Relaxed structures from a DFT study of an O vacancy near the interface of Al2O3 on In-terminated InP(001)

They can include metastable forms and reference structures, such as a clean host or a free molecule. Learned potentials proposed many of the starting structures, and made any amorphous part.

A periodic cell (Al58H2In56O97P48), relaxed in HSE06:
261
Lattice="11.8136 0 0 0 11.8136 0 0.3338 0.4991 31.6408" pbc="T T T"
In 0.535 0.121 0.076
In 8.978 3.061 0.127
O 7.906 10.825 0.104
In 2.757 3.329 0.243
In 11.496 6.299 0.164
In 6.092 0.01 0.436
In 8.935 9.215 0.91
In 2.949 9.065 0.968
P 4.53 4.755 1.566
P 7.424 1.769 1.695
P 10.287 4.642 1.689
P 1.553 1.709 1.82
P 1.362 7.409 1.842
P 7.318 7.475 1.763
P 10.652 10.766 1.863
P 4.553 10.617 2.028
In 5.909 3.266 3.143
In 8.976 0.302 3.201
In 11.823 3.193 3.18
In 3.065 6.074 3.224
In 8.851 6.086 3.249
In 0.056 9.105 3.32
In 2.986 0.319 3.379
In 5.982 8.98 3.365
P 4.543 1.775 4.739
P 10.373 1.772 4.747
P 1.543 4.62 4.684
P 7.386 4.637 4.739
P 10.363 7.578 4.713
P 7.503 10.569 4.681
P 4.426 7.582 4.785
P 1.558 10.56 4.793
In 6.003 0.225 6.171
In 11.847 0.251 6.195
In 3.006 3.187 6.212
In 8.887 3.202 6.228
In 0.073 6.123 6.167
In 5.948 6.123 6.23
In 8.929 9.088 6.199
In 3.008 9.098 6.273
P 1.528 1.709 7.681
P 7.437 1.7 7.698
P 4.469 4.658 7.702
P 10.395 4.675 7.675
P 1.513 7.603 7.693
P 7.432 7.627 7.676
P 4.513 10.59 7.686
P 10.389 10.572 7.678
In 8.923 6.157 9.148
In 3.008 0.237 9.158
In 8.92 0.227 9.168
In 5.956 3.186 9.165
In 11.861 3.188 9.156
In 2.999 6.137 9.166
In 5.963 9.098 9.168
In 11.852 9.093 9.159
P 4.472 1.722 10.639
P 10.399 1.704 10.644
P 1.504 4.684 10.637
P 7.443 4.682 10.623
P 4.491 7.6 10.637
P 10.392 7.614 10.649
P 1.508 10.58 10.629
P 7.441 10.566 10.645
In 5.98 0.264 12.099
In 2.982 3.208 12.092
In 8.929 3.214 12.091
In 5.984 6.145 12.136
In 2.965 9.062 12.063
In 8.906 9.079 12.118
In 11.858 0.228 12.151
In 11.858 6.144 12.15
P 4.458 10.549 13.472
P 1.496 1.78 13.592
P 7.454 1.767 13.564
P 10.393 4.65 13.627
P 4.476 4.656 13.577
P 1.512 7.641 13.625
P 7.487 7.588 13.638
P 10.347 10.555 13.611
In 3.025 0.246 14.914
In 2.993 6.114 15.045
In 5.981 9.174 14.96
In 8.905 0.29 15.058
In 5.934 3.178 15.067
In 11.76 9.037 15.12
In 11.832 3.2 15.173
In 8.958 6.089 15.168
P 4.593 7.592 16.427
P 1.399 10.749 16.379
P 4.626 1.477 16.453
P 7.276 10.761 16.464
P 10.383 1.656 16.644
P 7.424 4.58 16.622
P 1.559 4.696 16.6
P 10.497 7.451 16.736
In 2.948 9.114 17.444
In 8.807 9.104 17.534
In 3.021 2.919 17.669
In 6.306 6.431 17.94
In 0.289 0.449 18.179
In 8.806 2.974 18.162
O 1.473 7.951 18.363
In 6.027 0.338 18.456
In 0.514 6.144 18.508
O 7.277 8.101 18.587
O 1.471 2.035 18.793
O 7.728 1.407 19.158
O 4.393 3.305 19.171
H 9.56 4.034 19.296
O 2.677 10.126 19.305
O 8.614 10.215 19.351
O 3.287 5.961 19.691
O 4.306 0.67 19.765
Al 1.295 8.996 19.752
O 5.624 10.248 19.801
O 5.996 5.818 19.934
Al 7.123 9.285 19.909
O 0.651 4.586 19.955
Al 4.524 4.811 20.009
O 11.413 9.331 20.023
O 11.487 11.784 20.09
Al 1.073 2.908 20.264
Al 10.08 10.625 20.334
Al 3.962 10.832 20.323
O 11.694 6.922 20.638
Al 4.337 2.221 20.757
Al 7.909 1.419 20.971
O 11.354 2.457 21.02
O 2.226 8.313 21.102
O 6.202 2.193 21.152
O 2.553 2.918 21.242
Al 3.014 6.782 21.169
O 9.47 0.431 21.339
Al 0.361 5.481 21.45
O 7.111 8.219 21.371
Al 6.131 6.716 21.486
Al 10.928 8.293 21.527
O 4.693 4.019 21.601
O 9.533 9.494 21.592
O 8.476 3.056 21.721
Al 11.32 0.79 21.802
O 3.15 10.63 21.98
Al 6.653 3.686 22.147
O 4.484 6.886 22.131
Al 10.205 3.249 22.167
O 2.05 5.633 22.178
O 7.248 11.974 22.163
O 4.227 1.157 22.352
O 10.848 4.869 22.441
O 1.2 0.886 22.546
Al 3.016 4.061 22.603
O 6.838 5.474 22.559
Al 2.115 9.244 22.619
O 9.811 7.342 22.675
Al 8.444 8.542 22.672
O 0.301 9.033 22.691
Al 5.897 1.083 22.833
Al 8.899 11.526 23.016
Al 2.809 12.105 22.997
O 10.797 11.447 23.196
O 10.935 2.265 23.453
O 6.413 2.699 23.604
O 1.576 3.696 23.779
Al 10.03 5.933 23.773
O 2.837 8.096 23.782
O 8.508 9.979 23.841
O 4.12 4.73 23.903
Al 0.985 2.014 23.954
Al 3.727 6.539 24.009
O 7.559 7.738 24.028
Al 11.721 10.21 23.97
O 8.77 1.114 24.166
Al 6.862 6.184 24.235
O 1.742 10.333 24.216
O 6.099 0.458 24.607
O 2.753 1.183 24.552
O 11.631 6.336 24.596
Al 7.281 1.762 24.81
O 5.252 6.943 24.821
Al 1.096 5.095 24.856
Al 10.242 1.635 25.11
Al 2.348 8.979 25.233
O 6.778 4.807 25.316
Al 8.149 8.976 25.285
O 12.029 1.401 25.415
Al 5.049 4.381 25.352
O 2.537 5.955 25.364
O 10.959 9.564 25.414
O 6.341 9.598 25.593
O 9.403 7.587 25.732
Al 8.538 4.187 25.812
Al 11.324 7.745 25.842
O 10.198 3.307 25.989
Al 3.657 1.328 26.067
O 4.629 2.859 26.137
Al 5.362 8.229 26.08
Al 6.071 11.267 26.072
O 7.799 2.558 26.23
O 3.679 8.784 26.347
O 1.012 4.276 26.445
O 1.205 8.309 26.364
O 9.698 0.473 26.498
O 4.55 11.78 26.773
O 4.495 5.259 26.92
O 8.57 9.731 26.889
Al 10.247 10.521 26.888
Al 0.725 0.966 27
Al 2.596 5.077 27.105
Al 9.298 6.645 27.215
O 11.062 6.552 27.201
O 6.54 7.444 27.201
O 12.035 11.169 27.248
O 2.37 1.411 27.313
Al 11.401 3.585 27.251
O 8.616 5.053 27.409
O 6.917 12.124 27.414
Al 8.409 1.321 27.589
Al 2.558 8.08 27.717
Al 4.79 3.615 27.883
O 11.534 1.992 28.055
O 1.911 6.415 28.084
Al 5.542 6.301 28.205
Al 7.651 8.865 28.241
O 3.056 3.784 28.33
O 10.79 9.435 28.429
Al 12.07 6.136 28.546
O 4.145 7.519 28.461
Al 5.37 12.164 28.547
O 6.137 4.614 28.6
O 8.822 7.477 28.642
O 6.067 9.656 28.59
O 4.863 2.067 28.656
O 8.556 2.69 28.763
O 11.67 4.433 28.822
O 1.981 9.515 28.838
Al 0.392 10.364 28.779
Al 3.046 1.911 28.941
Al 7.868 4.261 28.878
O 9.208 12.144 29.045
O 3.675 11.934 29.343
Al 10.663 1.226 29.427
Al 5.149 8.521 29.524
Al 9.996 8.395 29.666
O 8.458 9.546 29.744
O 11.475 7.111 29.808
O 6.08 7.058 29.898
O 11.793 11.711 29.909
Al 3.013 10.484 29.951
Al 8.048 11.214 29.99
O 6.438 12.004 30.027
O 1.73 2.152 30.143
Al 0.563 3.495 30.181
O 8.093 4.832 30.6
O 10.898 2.497 30.724
O 4.146 9.328 30.676
H 4.262 3.075 30.841
O 1.276 4.734 31.209
O 10.349 8.427 31.42
O 2.117 10.818 31.418
In 6.77 6.212 31.625

A periodic cell (Al116H4In112O195P96, charge +2), relaxed in HSE06:
523
Lattice="11.8136 11.8136 0 -11.8136 11.8136 0 0.3338 0.4991 31.6408" pbc="T T T"
In -5.394 5.672 0.042
O -3.929 10.854 0.085
O 7.848 10.859 0.096
In -11.356 11.923 0.076
In 0.468 11.983 0.088
In -0.348 18.139 0.082
In -2.844 3.05 0.159
In 2.719 3.297 0.248
In -0.355 6.335 0.189
In 2.679 15.195 0.209
In -5.474 17.546 0.159
In -2.827 14.905 0.321
In -5.754 11.826 0.446
In 6.041 11.86 0.447
In -2.908 9.244 0.901
In 8.885 9.24 0.885
In -8.914 9.099 1.03
In 2.889 9.137 1.023
P 4.462 4.709 1.63
P 4.49 16.545 1.571
P -1.536 4.648 1.695
P 7.399 13.591 1.717
P -1.497 16.528 1.734
P 1.512 1.691 1.824
P -4.496 7.48 1.765
P 7.311 7.507 1.821
P -4.421 13.556 1.758
P 1.52 13.568 1.806
P 1.321 19.216 1.827
P 1.342 7.43 1.854
P -1.195 10.786 1.872
P 10.605 10.763 1.864
P -7.273 10.627 2.058
P 4.531 10.653 2.064
In 0.001 3.193 3.188
In 3.031 6.084 3.247
In -2.857 12.108 3.248
In 8.951 12.122 3.216
In 0.006 15.033 3.215
In -5.93 15.064 3.194
In 5.885 15.081 3.165
In 3.039 17.893 3.216
In -2.969 6.093 3.26
In 0.03 9.121 3.327
In -2.968 17.928 3.297
In 0.025 20.914 3.312
In -5.839 8.974 3.371
In 5.96 9.008 3.396
In -8.854 12.143 3.389
In 2.955 12.176 3.381
P -1.45 1.772 4.75
P -4.435 4.641 4.742
P 1.526 4.619 4.695
P -1.457 7.583 4.72
P -4.321 10.552 4.701
P 7.494 10.577 4.702
P 1.547 16.444 4.706
P -1.452 19.406 4.745
P -7.398 7.575 4.781
P 4.41 7.588 4.793
P -10.273 10.548 4.785
P 1.545 10.576 4.787
P -7.293 13.573 4.767
P -1.445 13.594 4.76
P 4.525 13.597 4.758
P -4.434 16.453 4.753
In 0.029 0.247 6.188
In -2.93 3.203 6.228
In 2.997 3.193 6.22
In -5.871 6.124 6.232
In 0.069 6.126 6.168
In 5.939 6.129 6.233
In -2.886 9.082 6.211
In 8.921 9.098 6.217
In -5.817 12.03 6.18
In 5.993 12.045 6.18
In 0.031 12.07 6.203
In -2.929 15.019 6.24
In 3.005 15.012 6.234
In 0.075 17.942 6.182
In -8.812 9.095 6.266
In 2.996 9.109 6.27
P 1.529 1.701 7.675
P -1.41 4.669 7.669
P 4.472 4.653 7.702
P -4.377 7.618 7.68
P 1.517 7.599 7.69
P 7.433 7.622 7.68
P -7.299 10.576 7.685
P -1.419 10.565 7.681
P 4.514 10.582 7.686
P 10.396 10.57 7.684
P -4.372 13.502 7.699
P 1.534 13.518 7.69
P 7.443 13.508 7.7
P -1.41 16.483 7.681
P 4.48 16.47 7.717
P 1.524 19.412 7.702
In 0.061 3.185 9.144
In -2.87 6.155 9.135
In -8.792 12.052 9.142
In -2.882 17.967 9.141
In 3.007 6.133 9.16
In -5.837 9.096 9.162
In 0.046 9.082 9.153
In 5.967 9.091 9.164
In -2.888 12.031 9.165
In 3.019 12.042 9.154
In 8.928 12.035 9.166
In -5.85 14.993 9.155
In 0.055 14.994 9.156
In 5.971 14.99 9.166
In 3.011 17.949 9.173
In 0.046 20.9 9.154
P -1.391 1.695 10.63
P -4.335 4.67 10.604
P 1.524 4.67 10.634
P -7.295 7.594 10.634
P 4.509 7.582 10.631
P 7.458 10.549 10.641
P -10.28 10.572 10.607
P -4.359 10.557 10.65
P 1.531 10.555 10.617
P -7.323 13.524 10.633
P -1.398 13.498 10.639
P 4.499 13.509 10.637
P -4.353 16.481 10.609
P 1.521 16.482 10.64
P -1.413 19.421 10.648
P -1.405 7.603 10.652
In 3.008 20.893 12.036
In -2.849 3.208 12.066
In 3.013 3.201 12.083
In -5.776 6.143 12.099
In 0.074 6.134 12.14
In 6.013 6.132 12.118
In 2.991 9.044 12.051
In -2.89 9.067 12.114
In 8.91 9.059 12.119
In 0.063 12.005 12.122
In 6.003 12.049 12.099
In 11.889 12.028 12.115
In -5.816 12.075 12.096
In -2.872 15.008 12.066
In 3.007 14.995 12.069
In 0.057 17.949 12.131
P -7.323 10.543 13.486
P 4.509 10.491 13.475
P 7.501 13.564 13.535
P 4.551 16.436 13.518
P 1.541 1.736 13.568
P -1.388 4.632 13.616
P 4.525 4.638 13.567
P -4.307 7.578 13.645
P 1.551 7.619 13.621
P -1.441 10.534 13.61
P 10.374 10.551 13.58
P 1.543 13.528 13.559
P -4.332 13.57 13.564
P -1.412 16.447 13.604
P 1.55 19.46 13.578
P 7.495 7.569 13.652
In -8.753 12.045 14.933
In 3.056 11.981 14.889
In 3.11 17.961 14.911
In 3.093 6.14 15.025
In 5.986 9.118 15.024
In -5.801 9.172 14.973
In -2.882 12.087 15.045
In 8.944 12.095 15.031
In 5.996 14.974 15.028
In 0.059 3.147 15.111
In -2.84 6.059 15.141
In -0.012 9.02 15.097
In 0.02 14.933 15.067
In -5.831 14.991 15.07
In -2.877 17.847 15.149
In 0.003 20.874 15.052
P 1.463 10.681 16.392
P 7.32 10.766 16.439
P 4.717 13.218 16.387
P 1.716 16.4 16.356
P 4.603 19.403 16.438
P 1.415 22.557 16.406
P 1.684 4.593 16.485
P 4.622 7.549 16.54
P -4.488 10.746 16.485
P -7.117 13.273 16.458
P -1.392 13.454 16.617
P 10.427 13.464 16.625
P 7.438 16.389 16.616
P -1.27 19.244 16.637
P -1.292 7.417 16.715
P -4.389 16.395 16.678
In 8.878 9.108 17.462
In 2.934 20.895 17.467
In 2.926 9.03 17.571
In -2.967 9.08 17.561
In 3.134 14.682 17.558
In -8.655 14.743 17.716
In -5.486 6.432 17.938
In 0.625 17.891 18.016
In 0.363 12.241 18.103
In -2.966 14.778 18.134
In 8.841 14.79 18.12
In -5.48 18.199 18.138
In 0.34 0.508 18.185
In 0.55 6.012 18.229
O 7.289 8.151 18.44
In 6.034 12.154 18.44
O 1.444 19.717 18.442
O 1.467 7.813 18.451
In -5.747 12.154 18.458
O -4.533 8.109 18.589
O 1.49 13.923 18.638
O 1.542 2.086 18.794
O -4.004 13.183 19.146
O 7.785 13.198 19.111
O 4.429 15.131 19.107
H -2.18 4.034 19.239
O -7.32 15.187 19.237
O -9.153 10.109 19.333
O 8.667 10.209 19.307
H -2.2 15.824 19.278
O 2.599 10.019 19.396
O -3.17 10.174 19.404
O 3.395 17.832 19.637
Al 7.104 9.325 19.748
O 5.598 10.287 19.697
O -7.503 12.502 19.735
O 4.247 12.476 19.74
O 3.557 6.049 19.78
O -6.208 10.239 19.8
O 0.662 16.583 19.753
Al 1.277 20.824 19.784
O 0.727 4.689 19.899
Al 1.215 8.711 19.931
Al -4.702 9.292 19.908
O 6.06 17.629 19.943
O -0.294 11.833 20.014
Al 4.583 16.632 19.958
Al 4.734 4.853 20.143
O -0.449 9.358 20.085
O 11.554 11.744 20.094
Al 1.108 14.844 20.062
O -0.452 21.054 20.098
Al 1.149 2.988 20.247
O -5.584 17.633 20.192
Al -1.702 10.673 20.323
Al 10.063 10.728 20.297
Al 3.909 10.809 20.297
Al -7.855 10.857 20.318
Al 4.351 14.045 20.681
O 0.109 7.139 20.806
Al -7.429 14.047 20.763
Al 7.962 13.245 20.919
O -0.397 14.378 20.853
O -0.383 2.492 20.965
Al -3.863 13.212 20.951
O -5.565 13.965 21.134
O 6.233 13.979 21.059
O 2.525 14.793 21.128
Al 3.095 18.637 21.113
O 2.173 20.105 21.14
O 2.387 8.314 21.236
O 7.19 8.324 21.179
O 2.606 2.954 21.261
Al 3.217 6.806 21.273
O 9.546 12.332 21.322
Al 0.525 17.244 21.347
Al 0.52 5.585 21.403
O -4.661 8.218 21.368
O -2.215 12.244 21.372
Al -5.633 6.699 21.517
O 4.72 15.808 21.537
O -0.19 18.779 21.545
Al -0.865 8.419 21.62
Al -0.414 12.731 21.648
O 8.522 14.896 21.636
O 9.502 9.81 21.727
O -3.301 14.843 21.692
O -7.034 15.798 21.698
Al -0.929 20.405 21.704
O -2.272 9.705 21.769
Al 11.348 12.662 21.833
Al 6.367 6.82 21.9
O -8.669 10.636 21.988
O 3.207 10.666 22.046
O -4.537 11.845 22.001
Al -1.556 3.293 22.071
O 7.287 11.947 22.07
Al -1.588 15.025 22.054
Al 6.685 15.46 22.062
O 2.153 17.423 22.077
O 4.526 18.749 22.129
O 2.172 5.633 22.183
Al -5.133 15.486 22.206
O -0.878 4.932 22.329
O 4.613 6.862 22.334
O -7.56 12.926 22.307
O 4.238 13.068 22.311
O -0.871 16.595 22.374
O 1.197 12.664 22.491
Al 3.067 15.858 22.541
O 6.9 17.213 22.494
O -1.994 7.409 22.636
Al 8.251 8.733 22.595
O -10.602 12.7 22.562
Al 2.134 21.09 22.646
Al 3.096 4.065 22.66
Al -3.426 8.53 22.71
O 0.361 9.129 22.726
Al 2.211 9.262 22.73
Al -5.878 12.793 22.73
Al 5.928 12.878 22.739
O -4.8 17.171 22.814
O -2.153 19.467 22.813
O 0.329 21.052 22.777
Al -2.911 11.298 22.891
Al 2.847 12.187 22.94
Al 8.923 11.479 22.968
Al -8.982 12.13 23.005
Al -1.065 18.199 23.046
O -0.864 13.939 23.247
O 10.788 11.519 23.341
O -0.867 2.306 23.388
O 7.071 7.739 23.5
O 6.477 14.463 23.503
Al -1.588 5.999 23.614
O -1.048 11.433 23.599
O -5.384 14.389 23.56
O 1.537 15.516 23.686
O 1.593 3.722 23.78
O 4.092 16.557 23.833
O 2.875 19.958 23.809
O 2.911 8.087 23.906
O -3.403 9.889 23.905
O 8.326 9.993 23.895
Al 0.974 13.827 23.903
Al 3.743 18.365 23.943
Al 1.015 2.042 23.955
O 4.167 4.71 24
O -4.298 7.607 24.006
O -3.089 12.769 23.959
Al 3.83 6.524 24.093
Al -0.024 10.147 24.117
O 8.754 12.916 24.096
Al -0.032 22.143 24.118
Al -4.535 5.897 24.18
O 1.813 22.219 24.322
O -2.887 5.099 24.381
O 1.767 10.273 24.372
O -5.7 12.112 24.503
O 6.079 12.222 24.523
O -9.045 13.085 24.526
O 2.684 13.071 24.494
Al -4.771 18.076 24.523
O -0.082 18.246 24.503
O -0.147 6.325 24.605
Al -1.517 12.803 24.74
Al -4.507 13.414 24.669
Al 7.259 13.527 24.745
Al 1.128 16.864 24.81
Al 1.145 5.081 24.884
O 5.177 18.567 24.931
Al 10.222 13.39 25.037
O 5.3 6.81 25.084
Al -3.734 8.853 25.319
Al 7.858 8.985 25.265
O 2.53 17.742 25.341
Al 2.487 20.868 25.279
O 0.194 1.385 25.373
O 2.562 5.934 25.438
Al 2.334 8.899 25.365
O 0.107 13.32 25.369
Al 4.965 16.502 25.389
O 6.738 16.555 25.386
O -0.93 21.214 25.385
O -0.87 9.415 25.464
Al -6.702 16.282 25.477
O -4.907 16.528 25.504
O -5.521 9.478 25.603
O 6.161 9.548 25.644
O -3.496 19 25.57
O -2.474 7.48 25.768
Al -0.24 19.588 25.795
Al -3.357 4.076 25.901
Al -0.521 7.657 25.922
O -1.679 3.254 25.965
Al -5.798 11.175 26.018
Al 5.939 11.282 26.024
Al 3.576 13.284 26.037
Al -6.452 8.081 26.097
Al -8.16 13.195 26.068
O -4.036 14.042 26.136
O 4.492 14.857 26.093
O -1.864 15.678 26.103
O 7.738 14.265 26.207
O -7.189 14.726 26.203
Al 5.26 8.163 26.28
O 0.969 4.246 26.447
O -2.158 12.094 26.377
O 9.638 12.198 26.44
O 0.927 16.115 26.394
O 1.296 20.195 26.36
O 3.735 20.554 26.442
O 1.157 8.231 26.466
O 3.61 8.72 26.536
Al -3.55 15.662 26.58
O -7.298 11.778 26.696
O 4.449 11.878 26.691
O 8.51 9.584 26.831
O -3.288 9.622 26.907
Al -1.609 10.389 26.874
Al 10.153 10.454 26.878
Al 0.685 0.928 26.963
Al 0.614 12.826 26.954
O 4.402 17.173 27.045
O -1.015 18.576 27.02
O 4.466 5.261 27.079
Al 2.509 16.913 27.124
Al -0.467 3.543 27.231
Al 2.557 5.041 27.16
O -0.815 6.461 27.241
O 0.189 11.184 27.21
Al -0.544 15.465 27.171
Al -2.833 18.5 27.164
O 0.191 22.924 27.153
Al -2.582 6.6 27.287
O -5.322 7.403 27.308
O -9.487 13.19 27.284
O 2.255 13.3 27.259
O -3.247 4.998 27.445
O -4.946 11.934 27.431
O 6.837 12.05 27.387
O 6.364 7.473 27.476
Al -3.484 12.977 27.502
Al 8.342 13.068 27.555
O -3.505 17.019 27.745
Al 2.558 19.894 27.785
Al 2.473 8.034 27.873
Al 4.703 15.471 27.862
O -0.343 1.936 28.009
O -0.452 13.848 27.96
Al -7.113 15.412 27.989
O 1.735 18.275 28.003
O 1.847 6.348 28.155
Al -4.222 8.838 28.29
Al 7.526 8.878 28.296
O 2.955 15.628 28.336
Al 5.471 18.108 28.33
O 2.958 3.72 28.368
O -1.035 9.421 28.416
O -3.599 14.647 28.373
Al 0.043 18.037 28.394
O -1.102 21.287 28.404
Al 5.396 6.295 28.456
Al -6.494 12.093 28.538
Al 5.287 12.181 28.532
Al 0.193 6.061 28.599
O 4.761 13.895 28.577
O 6.07 16.406 28.643
O 4.047 19.3 28.625
O -3.065 19.373 28.625
O -3.032 7.458 28.708
O 4.009 7.5 28.712
O -5.792 9.624 28.694
O 5.953 9.717 28.653
O -7.02 13.813 28.651
O 8.467 14.45 28.722
O -0.252 16.327 28.73
Al 0.343 22.18 28.732
O -0.206 4.358 28.824
Al 0.355 10.398 28.758
O 1.911 9.525 28.911
Al -8.833 13.646 28.934
Al 2.94 13.764 28.902
Al 7.793 16.019 28.913
O -5.899 16.419 28.913
O 1.915 21.31 28.862
O 9.154 12.113 29.002
O -2.695 12.307 29.048
Al -4.161 16.116 29.135
O -8.197 11.859 29.302
O 3.574 11.967 29.301
Al 10.607 13.012 29.401
Al -1.163 13.079 29.414
Al -6.718 8.505 29.628
Al 5.088 8.566 29.638
Al -1.9 20.252 29.646
Al -1.836 8.402 29.677
O -3.338 9.603 29.714
O -0.47 18.953 29.725
O -0.401 7.077 29.827
O 8.371 9.59 29.751
O -0.081 11.741 29.885
O -0.064 23.506 29.865
O -5.776 7.043 29.984
Al -8.871 10.454 29.992
Al 2.95 10.534 29.99
Al -3.809 11.251 29.975
Al 7.964 11.257 29.987
O -5.422 12.027 30.031
O 6.369 12.082 30.02
O 1.673 2.079 30.142
O 6.02 7.116 30.08
O 1.585 14.01 30.076
Al 0.467 15.4 30.111
Al 0.533 3.443 30.183
O -3.762 4.782 30.622
O -0.962 2.452 30.714
O -7.73 9.332 30.748
O -1.03 14.408 30.653
O 4.105 9.434 30.753
H 4.128 14.927 30.759
O -3.828 16.58 30.813
H -7.587 14.836 30.868
O 1.246 4.688 31.194
O 1.192 16.613 31.16
O -1.454 8.485 31.417
O -1.497 20.283 31.389
O -9.751 10.827 31.452
O 2.066 10.893 31.456
